Compound, Symmetry, Case, Method, Bader charge of the Ce atom in charge state +1 [e], Bader charge of the Ce atom in charge state 0 [e]
Ga3AlP4, P-43m, "Ce on Al's site, an ordered alloy", r2SCAN meta-GGA, 1.69, 1.65